DFT-LDA run on Sn2Au3Pd2 [C2/m, No. 12], (100) slab, d_slab = 13.8 Å finished: electron work function = 4.80 eV
GGA-PBEsol run on VS [Pnma], (010) surface, 4.7 Å film finished: electron work function = 4.44 eV
r2SCAN+SOC run on SnNb5 [Cmmm, No. 65], (100) slab, d_slab = 6.9 Å finished: electron work function = 4.65 eV
GGA-PBEsol run on TaHfN [P4/nmm, No. 129], (100) slab, d_slab = 6.5 Å finished: electron work function = 3.46 eV
r2SCAN+D3(BJ) run on scandium polonide (ScPo) [P63/mmc, No. 194], (11-20) slab, d_slab = 6.0 Å finished: electron work function = 3.35 eV
r2SCAN+rVV10 run on AgRhTi4 [P4/mmm, No. 123], (110) slab, d_slab = 4.2 Å finished: electron work function = 4.06 eV
HSE06 hybrid DFT run on HfGe2BiO8 [I-4m2, No. 119], (100) slab, d_slab = 3.4 Å (remark: doubtful) finished: electron work function = 7.49 eV
HSE06 hybrid DFT run on Cu5Au6Ni [Immm, No. 71], (001) slab, d_slab = 17.9 Å finished: electron work function = 4.79 eV